## Au3Ag (Pmm2, No. 25), under an applied pressure of 4.5 GPa
EAM (force field) results
remark: without LO-TO splitting
highest optical phonon frequency at Γ: 162 cm-1

## HfTi3CN (Amm2, No. 38)
HSE06 results
remark: without LO-TO splitting
highest optical phonon frequency at Γ: 691 cm-1

## GaO (Imm2), +0.5% uniaxial strain along [010]
PBEsol results
remark: without LO-TO splitting
highest optical phonon frequency at Γ: 621 cm-1

## LaCuS2 (Pmma, No. 51)
r2SCAN results
remark: without LO-TO splitting
highest optical phonon frequency at Γ: 394 cm-1